DFT results

According to HISS, near-interface Ga dangling bond (N3 backbonds) + SH, Si₃N₄ on polar GaN (distance from interface 1 0.6 Å, within GaN, (0001) Ga-face in contact with Si₃N₄) (remark: one site in one model; shallow levels aren't counted; a lower structure may be missing; the passivant also bonds to other atoms; a nearby site is lower; a lower state of another sort isn't counted; its depth differs with its charge) has an equilibrium charge state with EF = E_VBM of GaN of 2 e and a thermodynamically stable charge state at EF = E_CBM in GaN of 0.00 e.